Simulation summary

With r²SCAN, we obtain for MgHg5Se4Te2 (#156) a mass density of 7.126 g/cc, a mean NN distance of 2.696 Å, a cell length a of 4.442 Å, a c of 21.80 Å and a ⟨dNN⟩ (Hg site, 4-fold coordination) of 2.733 Å. Calculations on C3Si2 (Imm2) with r²SCAN yield a mass density of 3.213 g/cc, a mean NN distance of 1.765 Å, a cell length a of 2.861 Å, a lattice constant b of 2.962 Å, a c of 22.49 Å and a ⟨dNN⟩ (C site, 4-fold coordination) of 1.772 Å. Calculations on cesium nitrate (#155) with GGA-PBEsol yield a mass density of 2.852 g/cc, a mean NN distance of 1.618 Å, a cell length a of 5.917 Å, a c of 11.23 Å and a ⟨dNN⟩ (Cs site, 6-fold coordination) of 3.051 Å. In the lab, CsNO3 (α) shows a density of 3.685 g/cm³ (293 K). Calculations on ordered Mg0.6Zn0.4S (#12) with r²SCAN yield a mass density of 3.541 g/cc, a mean NN distance of 2.552 Å, a cell length a of 12.07 Å, a lattice constant b of 3.642 Å, a c of 8.914 Å and an interaxial angle β in the conventional cell of 119.4 °.